First-principles data

At the r2SCAN level, Ba-substituted polar orthorhombic ZrO2 with Ba on 3.12% of cation sites and 1.56% of the O sites vacant to compensate it (biaxially strained (+2%) (111) film, one Zr31BaO63 special quasi-random supercell, monodomain state, direction 1 the long axis and direction 3 the polar axis, with P measured from fluorite) (remark: not checked against measurements) shows a piezoelectric constant d33,f of a clamped film (along its normal) of -1.91 pm/V.
At the r2SCAN level, Ca-Si co-doped wurtzite AlN with 16.7% Ca and 16.7% Si on the cation sites (single-domain (0001) epitaxial film, +3% biaxial strain, alloy modeled by one Al32Ca8Si8N48 SQS) (remark: the same calculation in r2SCAN+rVV10 missed its lab check) shows a piezoelectric constant d33,f of a clamped film (along its normal) of 6.49 pm/V.
At the PBEsol level, Ca-Hf co-doped wurtzite AlN with 8.33% Ca and 8.33% Hf on the cation sites (single-domain (0001) epitaxial film, 0% biaxial strain, alloy modeled by one Al40Ca4Hf4N48 SQS) (remark: the same calculation in r2SCAN+rVV10 missed its lab check) shows a piezoelectric constant d33,f of a clamped film (along its normal) of 6.89 pm/V.
According to r2SCAN+rVV10, wurtzite-type Al0.67Sc0.33N with yttrium substituted on 8.33% of the cation sites (single-domain (0001) epitaxial film, 0% biaxial strain, alloy modeled by one Al28Sc16Y4N48 SQS) (remark: this method missed its lab check) has a piezoelectric constant d33,f of a clamped film (along its normal) of 13.34 pm/V.
At the r2SCAN+rVV10 level, polar orthorhombic (Pca21) Hf0.5Zr0.5O2 with Y on 6.25% of the cation sites and compensating vacancies on 1.56% of the O sites ((111) film at -1% biaxial strain, one quasi-random Hf15Zr15Y2O63 cell, single domain, axis 1 the long one and 3 along the polarization as counted from fluorite) (remark: not checked against measurements) shows a piezoelectric constant d33,f of a clamped film (along its normal) of -2.63 pm/V.
According to PBEsol, P6_3mc GaN ((0001) film with εxx = εyy = -3% in the film plane, single domain) (remark: not checked against measurements) has a piezoelectric constant d33,f of a clamped film (along its normal) of 1.02 pm/V.
According to LDA, Zn-Si co-doped wurtzite AlN with 16.7% Zn and 16.7% Si on the cation sites (single-domain (0001) epitaxial film, +2% biaxial strain, alloy modeled by one Al32Zn8Si8N48 SQS) (remark: the same calculation in r2SCAN+rVV10 missed its lab check) has a piezoelectric constant d33,f of a clamped film (along its normal) of 5.20 pm/V.
At the HSE06 level, Zn-Ti co-doped wurtzite Al0.67Sc0.33N with 8.33% Zn and 8.33% Ti on the cation sites (σ = 0, monodomain, single SQS configuration, Al24Sc16Ti4Zn4N48) (remark: the same calculation in r2SCAN+rVV10 missed its lab check; functionals disagree widely) shows a piezoelectric constant d33,f of a clamped film (along c) of 17.74 pm/V.
According to LDA, HfO2 (Pca2₁) doped with Ce at 12.5% of the cation sublattice (biaxially strained (+2%) (001) film, one Hf28Ce4O64 special quasi-random supercell, monodomain state, direction 1 the long axis and direction 3 the polar axis, with P measured from fluorite) (remark: not checked against measurements) has a piezoelectric constant d33,f of a clamped film (along its normal) of -6.44 pm/V.
According to LDA, wurtzite-type AlN with lanthanum substituted on 8.33% of the cation sites (single-domain (0001) epitaxial film, -1% biaxial strain, alloy modeled by one Al44La4N48 SQS) (remark: the same calculation in r2SCAN+rVV10 missed its lab check) has a piezoelectric constant d33,f of a clamped film (along its normal) of 4.29 pm/V.
According to r2SCAN+rVV10, wurtzite GaN with Ca on 8.33% of the cation sites and Zr on 8.33% of the cation sites ((0001) film at +2% biaxial strain, one quasi-random Ga40Ca4Zr4N48 cell, single domain) (remark: this method missed its lab check) has a piezoelectric constant d33,f of a clamped film (along its normal) of 5.77 pm/V.
At the LDA level, wurtzite-type AlN with yttrium substituted on 8.33% of the cation sites (single-domain (0001) epitaxial film, +1% biaxial strain, alloy modeled by one Al44Y4N48 SQS) (remark: the same calculation in r2SCAN+rVV10 missed its lab check) shows a piezoelectric constant d33,f of a clamped film (along its normal) of 7.15 pm/V.
According to PBEsol, Gd-substituted polar orthorhombic Hf0.5Zr0.5O2 with Gd on 6.25% of cation sites and 1.56% of the O sites vacant to compensate it (biaxially strained (+3%) (111) film, one Hf15Zr15Gd2O63 special quasi-random supercell, monodomain state, direction 1 the long axis and direction 3 the polar axis, with P measured from fluorite) (remark: not checked against measurements) has a piezoelectric constant d33,f of a clamped film (along its normal) of 2.16 pm/V.
According to PBEsol, wurtzite Al0.75Sc0.25N with Hf on 6.25% of the cation sites and compensating vacancies on 2.08% of the cation sites ((0001) film at -2% biaxial strain, one quasi-random Al32Sc12Hf3N48 cell, single domain) (remark: the same calculation in r2SCAN+rVV10 missed its lab check) has a piezoelectric constant d33,f of a clamped film (along its normal) of 10.82 pm/V.
At the r2SCAN+rVV10 level, wurtzite GaN with Zn on 16.7% of the cation sites and Si on 16.7% of the cation sites ((0001) film at -2% biaxial strain, one quasi-random Ga32Zn8Si8N48 cell, single domain) (remark: this method missed its lab check) shows a piezoelectric constant d33,f of a clamped film (along its normal) of 1.18 pm/V.
At the r2SCAN level, ZrO2 (Pca2₁) doped with Ge at 9.38% of the cation sublattice (zero stress, single Zr29Ge3O64 SQS, single domain, axis 1 ∥ long axis, axis 3 ∥ P (fluorite reference)) (remark: not checked against measurements; the polar phase is strongly distorted) shows a piezoelectric constant d33,f of a clamped film (along c) of -7.66 pm/V.
According to r2SCAN, Gd-substituted polar orthorhombic HfO2 with Gd on 12.5% of cation sites and 3.12% of the O sites vacant to compensate it (biaxially strained (-2%) (111) film, one Hf28Gd4O62 special quasi-random supercell, monodomain state, direction 1 the long axis and direction 3 the polar axis, with P measured from fluorite) (remark: not checked against measurements) has a piezoelectric constant d33,f of a clamped film (along its normal) of -2.66 pm/V.
At the LDA level, wurtzite AlN with Ca on 8.33% of the cation sites and Zr on 8.33% of the cation sites ((0001) film at +3% biaxial strain, one quasi-random Al40Ca4Zr4N48 cell, single domain) (remark: the same calculation in r2SCAN+rVV10 missed its lab check) shows a piezoelectric constant d33,f of a clamped film (along its normal) of 14.22 pm/V.
According to r2SCAN+rVV10, wurtzite-type ZnO with cadmium substituted on 25% of the cation sites (single-domain (0001) epitaxial film, +2% biaxial strain, alloy modeled by one Zn36Cd12O48 SQS) (remark: this method missed its lab check) has a piezoelectric constant d33,f of a clamped film (along its normal) of 12.30 pm/V.
According to r2SCAN+rVV10, Zn-Ti co-doped wurtzite GaN with 16.7% Zn and 16.7% Ti on the cation sites (single-domain (0001) epitaxial film, +2% biaxial strain, alloy modeled by one Ga32Zn8Ti8N48 SQS) (remark: this method missed its lab check) has a piezoelectric constant d33,f of a clamped film (along its normal) of 5.08 pm/V.
At the PBEsol level, Hf0.5Zr0.5O2 (Pca2₁) doped with Ti at 6.25% of the cation sublattice (biaxially strained (0%) (111) film, one Hf15Zr15Ti2O64 special quasi-random supercell, monodomain state, direction 1 the long axis and direction 3 the polar axis, with P measured from fluorite) (remark: not checked against measurements) shows a piezoelectric constant d33,f of a clamped film (along its normal) of -1.70 pm/V.
According to LDA, polar orthorhombic (Pca21) ZrO2 with Ti on 12.5% of the cation sites ((001) film at 0% biaxial strain, one quasi-random Zr28Ti4O64 cell, single domain, axis 1 the long one and 3 along the polarization as counted from fluorite) (remark: not checked against measurements) has a piezoelectric constant d33,f of a clamped film (along its normal) of -6.28 pm/V.
According to r2SCAN+rVV10, ZrO2 (Pca2₁) doped with Ge at 6.25% of the cation sublattice (biaxially strained (+2%) (001) film, one Zr30Ge2O64 special quasi-random supercell, monodomain state, direction 1 the long axis and direction 3 the polar axis, with P measured from fluorite) (remark: not checked against measurements) has a piezoelectric constant d33,f of a clamped film (along its normal) of -6.88 pm/V.
According to PBEsol, ZrO2 (Pca2₁) doped with Ce at 12.5% of the cation sublattice (biaxially strained (+2%) (111) film, one Zr28Ce4O64 special quasi-random supercell, monodomain state, direction 1 the long axis and direction 3 the polar axis, with P measured from fluorite) (remark: not checked against measurements) has a piezoelectric constant d33,f of a clamped film (along its normal) of -0.29 pm/V.
According to LDA, wurtzite GaN with Gd on 8.33% of the cation sites ((0001) film at 0% biaxial strain, one quasi-random Ga44Gd4N48 cell, single domain) (remark: the same calculation in r2SCAN+rVV10 missed its lab check) has a piezoelectric constant d33,f of a clamped film (along its normal) of 3.24 pm/V.
At the r2SCAN+rVV10 level, Gd-substituted polar orthorhombic HfO2 with Gd on 6.25% of cation sites and 1.56% of the O sites vacant to compensate it (biaxially strained (+2%) (001) film, one Hf30Gd2O63 special quasi-random supercell, monodomain state, direction 1 the long axis and direction 3 the polar axis, with P measured from fluorite) (remark: not checked against measurements) shows a piezoelectric constant d33,f of a clamped film (along its normal) of -5.88 pm/V.
At the PBEsol level, Sr-substituted polar orthorhombic ZrO2 with Sr on 3.12% of cation sites and 1.56% of the O sites vacant to compensate it (biaxially strained (+2%) (001) film, one Zr31SrO63 special quasi-random supercell, monodomain state, direction 1 the long axis and direction 3 the polar axis, with P measured from fluorite) (remark: not checked against measurements) shows a piezoelectric constant d33,f of a clamped film (along its normal) of -6.60 pm/V.
According to r2SCAN+rVV10, wurtzite GaN with Ca on 33.3% of the cation sites and Ta on 16.7% of the cation sites (stress-free, one quasi-random Ga24Ca16Ta8N48 cell, single domain) (remark: this method missed its lab check; functionals disagree widely) has a piezoelectric constant d33,f of a clamped film (along c) of 14.70 pm/V.
According to PBEsol, wurtzite-type GaN with yttrium substituted on 8.33% of the cation sites (single-domain (0001) epitaxial film, -3% biaxial strain, alloy modeled by one Ga44Y4N48 SQS) (remark: the same calculation in r2SCAN+rVV10 missed its lab check) has a piezoelectric constant d33,f of a clamped film (along its normal) of 1.47 pm/V.
According to PBEsol, Hf0.5Zr0.5O2 (Pca2₁) doped with Ge at 6.25% of the cation sublattice (zero stress, single Hf15Zr15Ge2O64 SQS, single domain, axis 1 ∥ long axis, axis 3 ∥ P (fluorite reference)) (remark: not checked against measurements) has a piezoelectric constant d33,f of a clamped film (along c) of -4.41 pm/V.
According to r2SCAN, polar orthorhombic (Pca21) Hf0.5Zr0.5O2 ((111) film at -2% biaxial strain, one quasi-random Hf16Zr16O64 cell, single domain, axis 1 the long one and 3 along the polarization as counted from fluorite) (remark: not checked against measurements) has a piezoelectric constant d33,f of a clamped film (along its normal) of -3.34 pm/V.
At the r2SCAN+rVV10 level, Lu-substituted polar orthorhombic ZrO2 with Lu on 6.25% of cation sites and 1.56% of the O sites vacant to compensate it (biaxially strained (-2%) (001) film, one Zr30Lu2O63 special quasi-random supercell, monodomain state, direction 1 the long axis and direction 3 the polar axis, with P measured from fluorite) (remark: not checked against measurements; functionals disagree widely) shows a piezoelectric constant d33,f of a clamped film (along its normal) of -2.04 pm/V.